CuGaS$_2$(101) [I$\bar{4}$2d] with a RbPrSe$_2$(10$\bar{1}$4) [R$\bar{3}$m] overlayer | r²SCAN+rVV10 with HSE06 band edges (remark: 4f levels left out) | VBM of RbPrSe$_2$ relative to CuGaS$_2$: -0.340 eV | CBM of RbPrSe$_2$ relative to CuGaS$_2$: -0.00888 eV
Ir(111) [Fm$\bar{3}$m] grown on YZn(110) [Pm$\bar{3}$m] | r²SCAN+rVV10 | work of separation: 4.41 J m-2 | minimum atom–atom distance between film and substrate: 2.50 Å | work function of Ir minus that of YZn: 1.86 eV
MnFe$_4$CoRh$_2$(201) slab (P4/nmm) | r2SCAN | surface energy: 2.42 J m-2
Zr$_6$In$_2$N(211) slab (Fm$\bar{3}$m) | r2SCAN | workfunction: 3.70 eV
Ba$_2$Nb$_5$O$_9$(001) [P4/mmm] grown on AlSb(100) [F$\bar{4}$3m], lattice match 2 | r²SCAN+rVV10 | minimum atom–atom distance between film and substrate: 1.78 Å | interfacial dipole: -1.22 eV
Ir(001) bonded to HfO$_2$(101) (tetragonal zirconia structure) | r²SCAN+rVV10 with HSE06 band edges | n-type barrier height: 3.13 eV
P63/mmc Ti(0001) on Fm-3m K2O(111), fit 2 | r²SCAN+rVV10 (remark: this method failed a lab check: work of separation) | work of separation: 0.440 J m-2
Pt(111) [Fm$\bar{3}$m] grown on Ni(111) [Fm$\bar{3}$m] | r²SCAN+rVV10 | work of separation: 4.41 J m-2 | minimum atom–atom distance between film and substrate: 2.39 Å | work function of Pt minus that of Ni: 0.812 eV
LiCl(100) [Fm$\bar{3}$m] grown on CuAlS$_2$(110) [I$\bar{4}$2d] | r²SCAN+rVV10 | work of separation: 0.417 J m-2 | minimum atom–atom distance between film and substrate: 2.35 Å | interfacial dipole: -1.55 eV
SrF$_2$(110) [Fm$\bar{3}$m] grown on Ca$_3$WO$_6$(001) [P2$_1$/c], lattice match 3 | r²SCAN+rVV10 | work of separation: 0.930 J m-2 | minimum atom–atom distance between film and substrate: 2.22 Å | interfacial dipole: -0.478 eV
Bi(01$\bar{1}$2) [R$\bar{3}$m] grown on BaSnO$_3$(100) [Pm$\bar{3}$m] | r²SCAN+rVV10 (remark: this method failed a lab check: work of separation) | work of separation: 0.705 J m-2
Ti$_2$Ta$_5$V$_2$Ge$_3$C$_6$ (P$\bar{6}$m2) | r2SCAN | bulk modulus K: 222 GPa
ErHf$_2$Os$_3$(103) slab (P4/mmm) | r2SCAN | surface energy: 2.63 J m-2
Cu$_3$NbS$_4$(100) [P$\bar{4}$3m] with a NaCl(100) [Fm$\bar{3}$m] overlayer | r²SCAN+rVV10 with HSE06 band edges | VBM of NaCl relative to Cu$_3$NbS$_4$: -2.41 eV | CBM of NaCl relative to Cu$_3$NbS$_4$: 1.70 eV
P-3m1 PtSe2(0001) on Fm-3m Na2Te(111) | r²SCAN+rVV10 with HSE06 band edges (remark: this method failed a lab check: a barrier's change between two metals on one substrate) | n-type barrier height: 2.38 eV | p-type barrier height: 0.342 eV
Zr$_3$SiB$_5$ (P$\bar{6}$2m) | r2SCAN (remark: the crystal is unstable) | −ΔE for reaction with Mg(s): 1.56 eV per Mg atom
AuNb on amorphous Al2O3 | r2SCAN (remark: a learned potential made the glass; this method failed a lab check: effective work function on HfO₂) | eWF: 4.45 eV
PtSe$_2$(0001) [P$\bar{3}$m1] grown on AlN(0001)A [P6$_3$mc], lattice match 2 | r²SCAN+rVV10 | minimum atom–atom distance between film and substrate: 2.77 Å
W$_5$Si$_3$(101) [I4/mcm]/K$_2$Se(111) [Fm$\bar{3}$m] stack | r²SCAN+rVV10 with HSE06 band edges (remark: this method failed a lab check: a barrier's change between two metals on one substrate) | n-type barrier height: 0.698 eV | p-type barrier height: 2.26 eV
a-Al$_2$O$_3$–AlMg interface | r²SCAN with HSE06 band edges (remark: a learned potential made the glass; doubtful) | p-type barrier height: 4.88 eV
1L BiOCl supported on Ti$_3$C$_2$Cl$_2$ | r²SCAN+rVV10 with HSE06 band edges (remark: this method failed a lab check: a barrier's change between two contacts, against spectra) | p-type barrier height: 3.58 eV
Au(111) [Fm$\bar{3}$m]/GaSe(0001) [P$\bar{6}$m2] stack | r²SCAN+rVV10 with HSE06 band edges (remark: this method failed a lab check: a barrier's change between two metals on one substrate) | n-type barrier height: 0.761 eV | p-type barrier height: 1.02 eV; vs observed: Au on GaSe: Schottky barrier for holes = 0.5 eV
Sc2Bi (P4/nmm) | r²SCAN+rVV10 (remark: the magnetic order is undecided) | magnetization M: 0.15 μB per atom
WC/CdSe(10$\bar{1}$0) | r2SCAN | γ$_{int}$: 2.28 J m-2
NbN(10$\bar{1}$0) [P$\bar{6}$m2] grown on CaTe(100) [Fm$\bar{3}$m] | r²SCAN+rVV10 | minimum atom–atom distance between film and substrate: 2.95 Å | interfacial dipole: 0.869 eV
Co(110) [Fm$\bar{3}$m]/B$_6$P(10$\bar{1}$1) [R$\bar{3}$m] stack | r²SCAN+rVV10 with HSE06 band edges (remark: this method failed a lab check: a barrier's change between two metals on one substrate) | n-type barrier height: 1.26 eV | p-type barrier height: 1.94 eV
Ni(111) on ZrO2-ended BaZrO3(001) (cubic perovskite structure) | r²SCAN+rVV10 (remark: this method failed a lab check: a work of adhesion's change between two substrates) | work of separation: 1.56 J m-2 | interfacial work of adhesion (bounded above by 2γ of the metal): 1.56 J m-2 | wetting angle: 112 deg
Fm-3m MgS(100) on Pbca HfO2(001), fit 2 | r²SCAN+rVV10 | work of separation: 1.48 J m-2 | minimum atom–atom distance between film and substrate: 1.98 Å | interfacial dipole: -1.31 eV
Zn0.3125Cd0.6875Se/Cd0.25Mg0.75Se on InP(001) | HSE06 with spin–orbit coupling | CBM of Cd$_{0.25}$Mg$_{0.75}$Se relative to Zn$_{0.3125}$Cd$_{0.6875}$Se: 0.713 eV | VBM of Zn$_{0.3125}$Cd$_{0.6875}$Se relative to Cd$_{0.25}$Mg$_{0.75}$Se: 0.585 eV | computed E$_g$(Zn$_{0.3125}$Cd$_{0.6875}$Se): 1.56 eV | computed E$_g$(Cd$_{0.25}$Mg$_{0.75}$Se): 2.85 eV
Re(0001) bonded to Ti-ended PbTiO$_3$(100) (tetragonal perovskite structure) | r²SCAN+rVV10 (remark: this method failed a lab check: a work of adhesion's change between two substrates) | work of separation: 1.92 J m-2 | interfacial work of adhesion (bounded above by 2γ of the metal): 1.92 J m-2 | wetting angle: 114 deg
NiSi on ZnS(001) | r²SCAN with HSE06 band edges (remark: this method failed a lab check: a barrier's change between two contacts on one III–V crystal; this method failed a lab check: a barrier's change between two nitrides or other such compounds on Si or Ge) | n-type barrier height: 1.46 eV | p-type barrier height: 1.89 eV
F-43m ZnTe(110) on F-43m InP(110) | r²SCAN+rVV10 with HSE06 band edges | VBM of ZnTe relative to InP: 0.290 eV | CBM of ZnTe relative to InP: 0.942 eV